α-cristobalite SiO2(101) slab with single (Q3) silanols at a coverage of 4.9 nm⁻², C atom (in C2H5Cl3Mo; bonded to 2 H, C and Mo) of the adsorbed product of the step O-MoCl4* + BEt3 → O-MoEtCl3* + BEt2Cl (earlier: MoCl5 binds at O-H and loses Cl as HCl), adsorption density 0.61 nm⁻² by r²SCAN+rVV10 (remark: the product may have lower forms) -> bond length C-H 1.09 Å, bond length C-C 1.53 Å, bond length C-Mo 2.12 Å, height above the adsorbate-free surface's top heavy atom 2.5 Å